DFT results

La2RhCu (P21/m) | r2SCAN | theoretical E$_{g}$ 0.0 eV